Calculated properties

We ran DD-PBE0 on HSE06 geometries on S on O's site next to interstitial Cu in monoclinic HfO2 [P21/c] (charge 0, spin 1/2, on the O site with 3 Hf at a mean 2.08 Å, about C1 symmetry, nucleus: Hf with 7 O at 2.08 to 2.25 Å and 1 Cu at 2.84 Å, 2.84 Å from the atom with the most spin) (remark: hardly checked against measurements for such a metal; this charge is never the stable one; the orbital term is left out, and may be large; the isotropic part lacks core polarization) and found that its isotropic ¹⁷⁷Hf hyperfine coupling a is -6.45 MHz and its axial ¹⁷⁷Hf hyperfine coupling b (A∥ = a + 2b) is 2.81 MHz.

When the La_{Hf}–Sc_{Hf} complex in ordered Hf0.5Zr0.5O2 [Pc] (polar orthorhombic phase, Hf and Zr in alternate (001) planes, charge -1, spin 1/2, about C1 symmetry, nucleus: Hf with 7 O at 2.05 to 2.20 Å, 3.12 Å from the atom with the most spin) is calculated with DD-PBE0 on HSE06 geometries (remark: this charge is never the stable one; the isotropic part lacks core polarization), the isotropic ¹⁷⁷Hf hyperfine coupling a is -8.08 MHz and the axial ¹⁷⁷Hf hyperfine coupling b (A∥ = a + 2b) is -0.25 MHz.

When B on Si's site next to a vacancy of O in HfSiO4 [I41/amd] (charge 0, spin 1/2, about Cs symmetry, nucleus: Hf with 7 O at 2.10 to 2.26 Å, with the most spin) is calculated with r2SCAN on HSE06 geometries (remark: hardly checked against measurements for such a metal; the orbital term is left out, and may be large; the isotropic part lacks core polarization), the isotropic ¹⁷⁷Hf hyperfine coupling a is 176 MHz and the axial ¹⁷⁷Hf hyperfine coupling b (A∥ = a + 2b) is 13.2 MHz.

We ran r2SCAN on HSE06 geometries on the F_{O}–Hf_{Y} complex in cubic Y2O3 [Ia-3] (charge -2, spin 1, on the Y site with 6 O at a mean 2.28 Å, about C1 symmetry, nucleus: Hf with 5 O at 2.09 to 2.24 Å, part of the defect, 3.72 Å from the atom with the most spin) (remark: hardly checked against measurements for such a metal; the isotropic part lacks core polarization) and found that its isotropic ¹⁷⁷Hf hyperfine coupling a is -17.2 MHz and its axial ¹⁷⁷Hf hyperfine coupling b (A∥ = a + 2b) is 3.81 MHz.